LC-ωPBE-D3(BJ)/SMD//B3LYP-D4 predicts that HF(aq) cleavage of the B-O linkage in [B(OH)<sub>3</sub>-OSiH<sub>3</sub>]⁻, a cluster representing borosilicate glass (dissociative mechanism, 3 additional explicit waters, etchant concentration 1 mol/L) (remark: this method missed its lab check) has a Gibbs energy barrier at 25 °C (largest rise from the reactants or any minimum reached first) of 36.7 kJ/mol and a log10 of the Eyring rate per bond in s⁻¹ (25 °C, 1 mol/L of etchant) of 6.4.

LC-ωPBE-D3(BJ)/SMD//B3LYP-D4 gives the H<sub>2</sub>O<sub>2</sub>-induced oxidation in water of the Zn–Se linkage in a Zn(OH)(H<sub>2</sub>O)<sub>2</sub>–SeH cluster representing ZnSe (stepwise oxidation mechanism, 3 additional explicit waters, etchant concentration 1 mol/L) (remark: this method missed its lab check; the metal has fewer neighbors than in many solids, so may react far more easily than its film; the metal may hold too few waters; ωB97M-V's barriers on metals are below measured ones) a Gibbs energy barrier at 25 °C (largest rise from the reactants or any minimum reached first) of 142.3 kJ/mol and a log10 of the Eyring rate per bond in s⁻¹ (25 °C, 1 mol/L of etchant) of -12.1.

ωB97M-V/C-PCM//B3LYP-D4 predicts that the wet-etch step in which aqueous F⁻ breaks the Zr-O bond of the ZrO<sub>2</sub> cluster model Zr(OH)<sub>3</sub>-OZr(OH)<sub>3</sub> (6 extra explicit H2O, [etchant] = 1 M, incoming ligand coordinates to the metal first) (remark: this method missed its lab check; the metal has fewer neighbors than in many solids, so may react far more easily than its film; the metal may hold too few waters; ωB97M-V's barriers on metals are below measured ones; forms with a further bridge, which can be much lower, were left out) has a Gibbs energy barrier at 25 °C (largest rise from the reactants or any minimum reached first) of 53.4 kJ/mol and a log10 of the Eyring rate per bond in s⁻¹ (25 °C, 1 mol/L of etchant) of 3.4.

PBE0-D3(BJ)/SMD//B3LYP-D4 gives the aqueous oxidation of the In-P bond of InCl2(H2O)-PH2 (a cluster model of InP) by H2O2 (3 further explicit waters, etchant at 1 mol/L, an alternative to the lowest path found, multistep oxidation) (remark: this method missed its lab check; the metal has fewer neighbors than in many solids, so may react far more easily than its film; the metal may hold too few waters; ωB97M-V's barriers on metals are below measured ones) a Gibbs energy barrier at 25 °C (largest rise from the reactants or any minimum reached first) of 109.6 kJ/mol.

r2SCAN-D4/SMD//B3LYP-D4 predicts that the aqueous cleavage of the Hf-O bond of Hf(OH)3-OHf(OH)3 (a cluster model of HfO2) by F⁻ (2 further explicit waters, etchant at 1 mol/L, an alternative to the lowest path found, a path on which the metal first binds the new group) (remark: this method missed its lab check; the metal has fewer neighbors than in many solids, so may react far more easily than its film; the metal may hold too few waters; ωB97M-V's barriers on metals are below measured ones; forms with a further bridge, which can be much lower, were left out) has a Gibbs energy barrier at 25 °C (largest rise from the reactants or any minimum reached first) of 48.8 kJ/mol.

ωB97M-V/C-PCM//B3LYP-D4 gives the aqueous cleavage of the Ge-Si bond of GeH2F-SiH3 (a cluster model of SiGe) by HF2⁻ (3 further explicit waters, etchant at 1 mol/L, an alternative to the lowest path found, direct path with no adduct) (remark: this method missed its lab check; ωB97M-V's barriers for Ge and SiGe are far above those from measured etch rates) a Gibbs energy barrier at 25 °C (largest rise from the reactants or any minimum reached first) of 153.3 kJ/mol.

ωB97M-V/C-PCM//B3LYP-D4 gives the Si-N cleavage reaction in silicon nitride wet etching by aqueous H<sub>2</sub>PO<sub>4</sub>⁻ (model cluster Si(NHSiH<sub>3</sub>)<sub>2</sub>(NH<sub>2</sub>)-NH<sub>2</sub>) (3 extra explicit H2O, [etchant] = 1 M, associative alternative to the lowest pathway found) (remark: this method missed its lab check; ωB97M-V's Si-N barriers are far below those from measured etch rates) a Gibbs energy barrier at 25 °C (largest rise from the reactants or any minimum reached first) of 49.7 kJ/mol.

PBE0-D3(BJ)/SMD//B3LYP-D4 gives aqueous-phase Si–N bond scission by F⁻/NH<sub>4</sub>⁺ in the SiN_x model cluster Si(NHSiH<sub>3</sub>)F<sub>2</sub>-NHSiH<sub>3</sub> (with 3 extra waters treated explicitly, 1 mol L⁻¹ preassembled etchant, via an associative path other than the lowest path identified) (remark: this method missed its lab check; ωB97M-V's Si-N barriers are far below those from measured etch rates) a Gibbs energy barrier at 25 °C (largest rise from the reactants or any minimum reached first) of 53.9 kJ/mol.

LC-ωPBE-D3(BJ)/SMD//B3LYP-D4 predicts that aqueous Ge-Sn oxidation by CH3CO3H (GeSn cluster model: Ge(OH)<sub>3</sub>-SnH<sub>3</sub>) (stepwise oxidation mechanism, 3 additional explicit waters, etchant concentration 1 mol/L) (remark: this method missed its lab check) has a Gibbs energy barrier at 25 °C (largest rise from the reactants or any minimum reached first) of 118.2 kJ/mol and a log10 of the Eyring rate per bond in s⁻¹ (25 °C, 1 mol/L of etchant) of -7.9.

LC-ωPBE-D3(BJ)/SMD//B3LYP-D4 predicts that hydrolytic cleavage of the tantalum–oxygen bond of the Ta<sub>2</sub>O<sub>5</sub> model compound TaO(OH)<sub>2</sub>-OTaO(OH)<sub>2</sub> by H<sub>3</sub>O⁺ in aqueous acid (hydrolytic pathway, 1 M etchant, 3 added explicit waters) (remark: this method missed its lab check; the metal has fewer neighbors than in many solids, so may react far more easily than its film; the metal may hold too few waters; ωB97M-V's barriers on metals are below measured ones; forms with a further bridge, which can be much lower, were left out) has a Gibbs energy barrier at 25 °C (largest rise from the reactants or any minimum reached first) of 69.0 kJ/mol and a log10 of the Eyring rate per bond in s⁻¹ (25 °C, 1 mol/L of etchant) of 0.7.

PBE0-D3(BJ)/SMD//B3LYP-D4 gives the aqueous etch step in which acetic acid breaks the W-O bond of the WO<sub>3</sub> model cluster WO<sub>2</sub>(OH)-OWO<sub>2</sub>OH (3 extra explicit H2O, [etchant] = 1 M, incoming ligand coordinates to the metal first) (remark: this method missed its lab check; the metal has fewer neighbors than in many solids, so may react far more easily than its film; the metal may hold too few waters; ωB97M-V's barriers on metals are below measured ones; forms with a further bridge, which can be much lower, were left out) a Gibbs energy barrier at 25 °C (largest rise from the reactants or any minimum reached first) of 40.2 kJ/mol and a log10 of the Eyring rate per bond in s⁻¹ (25 °C, 1 mol/L of etchant) of 5.8.

DLPNO-CCSD(T)/CBS//B3LYP-D4 plus ωB97M-V/SMD solvation predicts that the H<sub>2</sub>O<sub>2</sub>-induced oxidation in water of the Si–Sn linkage in a SiH<sub>3</sub>–SnH<sub>3</sub> cluster representing SiGeSn (3 further explicit waters, etchant at 1 mol/L, a second alternative to the lowest path found, multistep oxidation) (remark: this method missed its lab check) has a Gibbs energy barrier at 25 °C (largest rise from the reactants or any minimum reached first) of 128.8 kJ/mol.

ωB97M-V/SMD//B3LYP-D4 predicts that the Si–O bond-breaking reaction in H<sub>3</sub>PO<sub>4</sub>-assisted aqueous hydrolysis of a low-k organosilicate, modeled by the Si(CH<sub>3</sub>)<sub>3</sub>-OH cluster (explicit solvation by 3 further H2O, 1 mol dm⁻³ etchant, by an associative mechanism) (remark: this method missed its lab check) has a Gibbs energy barrier at 25 °C (largest rise from the reactants or any minimum reached first) of 76.7 kJ/mol, a log10 of the Eyring rate per bond in s⁻¹ (25 °C, 1 mol/L of etchant) of -0.6 and a log10 of the second-order Eyring rate constant per bond in L mol⁻¹ s⁻¹ (25 °C, dilute limit) of -0.6.

ωB97M-V/C-PCM//B3LYP-D4 predicts that the aqueous Zr(OH)F<sub>2</sub>-OZr(OH)<sub>3</sub> + H<sub>2</sub>O<sub>2</sub> reaction (Zr–O cleaved, etchant O–O bond preserved, ZrO<sub>2</sub> cluster model) (3 extra explicit H2O, [etchant] = 1 M, incoming ligand coordinates to the metal first) (remark: this method missed its lab check; the metal has fewer neighbors than in many solids, so may react far more easily than its film; the metal may hold too few waters; ωB97M-V's barriers on metals are below measured ones; forms with a further bridge, which can be much lower, were left out) has a Gibbs energy barrier at 25 °C (largest rise from the reactants or any minimum reached first) of 78.6 kJ/mol and a log10 of the Eyring rate per bond in s⁻¹ (25 °C, 1 mol/L of etchant) of -1.0.

r2SCAN-D4/SMD//B3LYP-D4 gives the aqueous Ge(OH)<sub>3</sub>-OSiH<sub>3</sub> + HF reaction (Ge–O cleavage, SiGe oxide cluster model) (1 extra explicit H2O, 1 M etchant, associative mechanism) (remark: this method missed its lab check) a Gibbs energy barrier at 25 °C (largest rise from the reactants or any minimum reached first) of 35.2 kJ/mol and a log10 of the Eyring rate per bond in s⁻¹ (25 °C, 1 mol/L of etchant) of 6.6.

r2SCAN-D4/SMD//B3LYP-D4 predicts that aqueous oxidation of a corner SiH-Si linkage in an H-terminated 10-atom Si cluster that represents the (111) surface, by H<sub>2</sub>O<sub>2</sub> in the presence of HF (3 extra waters included explicitly, relative to the preassociated etchant at 1 M, single-step oxidation path) (remark: this method missed its lab check) has a Gibbs energy barrier at 25 °C (largest rise from the reactants or any minimum reached first) of 84.3 kJ/mol and a log10 of the Eyring rate per bond in s⁻¹ (25 °C, 1 mol/L of preassociated etchant) of -2.0.

ωB97M-V/SMD//B3LYP-D4 predicts that the wet chemical oxidation of the Al-As bond in AlAs (cluster model AlCl2(H2O)-AsH2) by aqueous H2O2 (3 more waters included explicitly, 1 mol dm⁻³ etchant, oxidation proceeds stepwise) (remark: this method missed its lab check; B3LYP-D4 and ωB97M-V disagree, so the saddle may be misplaced; probably too high, as this functional overestimates saddles with a long O-O bond; the metal has fewer neighbors than in many solids, so may react far more easily than its film; the metal may hold too few waters; ωB97M-V's barriers on metals are below measured ones) has a Gibbs energy barrier at 25 °C (largest rise from the reactants or any minimum reached first) of 86.2 kJ/mol and a log10 of the Eyring rate per bond in s⁻¹ (25 °C, 1 mol/L of etchant) of -2.3.

ωB97M-V/SMD//B3LYP-D4 predicts that Zr silicate Zr-O scission by HF<sub>2</sub>⁻ (ZrF<sub>3</sub>-OSi(OH)<sub>3</sub> cluster, aqueous phase) (3 extra explicit H2O, [etchant] = 1 M, incoming ligand coordinates to the metal first) (remark: this method missed its lab check; the metal has fewer neighbors than in many solids, so may react far more easily than its film; the metal may hold too few waters; ωB97M-V's barriers on metals are below measured ones; forms with a further bridge, which can be much lower, were left out) has a Gibbs energy barrier at 25 °C (largest rise from the reactants or any minimum reached first) of 35.2 kJ/mol and a log10 of the Eyring rate per bond in s⁻¹ (25 °C, 1 mol/L of etchant) of 6.6.

ωB97M-V/SMD//B3LYP-D4 gives the aqueous oxidation of the Si-H bond of Si(OSiH3)2(SiH3)-H (a cluster model of silicon's native oxide) by ClO⁻ (3 further explicit waters, etchant at 1 mol/L, multistep oxidation) (remark: this method missed its lab check; only the oxidant's O transfer was searched, and its Cl transfer may be much faster) a Gibbs energy barrier at 25 °C (largest rise from the reactants or any minimum reached first) of 67.1 kJ/mol, a log10 of the Eyring rate per bond in s⁻¹ (25 °C, 1 mol/L of etchant) of 1.0 and a log10 of the second-order Eyring rate constant per bond in L mol⁻¹ s⁻¹ (25 °C, dilute limit) of 1.0.

PBE0-D3(BJ)/SMD//B3LYP-D4 predicts that the aqueous cleavage of the In-N bond of In(OH)F(H2O)-NHIn(OH)2(H2O) (a cluster model of InN) by HF with H3O⁺ (3 further explicit waters, etchant at 1 mol/L, its parts already together, a path on which the metal first binds the new group) (remark: this method missed its lab check; the metal has fewer neighbors than in many solids, so may react far more easily than its film; the metal may hold too few waters; ωB97M-V's barriers on metals are below measured ones; forms with a further bridge, which can be much lower, were left out) has a Gibbs energy barrier at 25 °C (largest rise from the reactants or any minimum reached first) of 87.8 kJ/mol and a log10 of the Eyring rate per bond in s⁻¹ (25 °C, 1 mol/L of preassociated etchant) of -2.6.

r2SCAN-D4/SMD//B3LYP-D4 gives HF<sub>2</sub>⁻-mediated In–N bond scission in the InN model cluster In(OH)<sub>2</sub>(H<sub>2</sub>O)-NHIn(OH)<sub>2</sub>(H<sub>2</sub>O) in water (3 extra explicit H2O, [etchant] = 1 M, incoming ligand coordinates to the metal first) (remark: this method missed its lab check; the metal has fewer neighbors than in many solids, so may react far more easily than its film; the metal may hold too few waters; ωB97M-V's barriers on metals are below measured ones; forms with a further bridge, which can be much lower, were left out) a Gibbs energy barrier at 25 °C (largest rise from the reactants or any minimum reached first) of 56.7 kJ/mol and a log10 of the Eyring rate per bond in s⁻¹ (25 °C, 1 mol/L of etchant) of 2.9.

r2SCAN-D4/SMD//B3LYP-D4 gives the Nb–N hydrolysis step in wet etching of surface-oxidized niobium nitride by pure water (NbO(OH)2-NHNbO(OH)2 cluster) (extra explicit H2O: 3, medium: pure water, reaction: hydrolysis) (remark: this method missed its lab check; the metal has fewer neighbors than in many solids, so may react far more easily than its film; the metal may hold too few waters; ωB97M-V's barriers on metals are below measured ones; forms with a further bridge, which can be much lower, were left out) a Gibbs energy barrier at 25 °C (largest rise from the reactants or any minimum reached first) of 28.6 kJ/mol and a log10 of the Eyring rate per bond in s⁻¹ (25 °C, in pure water) of 7.8.

r2SCAN-D4/SMD//B3LYP-D4 gives Nb-O bond breaking by HCl(aq) in Nb2O5 modeled as a NbO(OH)2-ONbO(OH)2 cluster (3 more waters included explicitly, 1 mol dm⁻³ etchant with its components already associated, metal first takes up the new ligand) (remark: this method missed its lab check; the metal has fewer neighbors than in many solids, so may react far more easily than its film; the metal may hold too few waters; ωB97M-V's barriers on metals are below measured ones; forms with a further bridge, which can be much lower, were left out) a Gibbs energy barrier at 25 °C (largest rise from the reactants or any minimum reached first) of 34.4 kJ/mol and a log10 of the Eyring rate per bond in s⁻¹ (25 °C, 1 mol/L of preassociated etchant) of 6.8.

ωB97M-V/C-PCM//B3LYP-D4 gives the aqueous cleavage of the Ta-O bond of TaO(OH)2-OTaO(OH)2 (a cluster model of Ta2O5) by H3PO4 (3 further explicit waters, etchant at 1 mol/L, a path on which the metal first binds the new group) (remark: this method missed its lab check; the metal has fewer neighbors than in many solids, so may react far more easily than its film; the metal may hold too few waters; ωB97M-V's barriers on metals are below measured ones; forms with a further bridge, which can be much lower, were left out) a Gibbs energy barrier at 25 °C (largest rise from the reactants or any minimum reached first) of 78.8 kJ/mol and a log10 of the Eyring rate per bond in s⁻¹ (25 °C, 1 mol/L of etchant) of -1.0.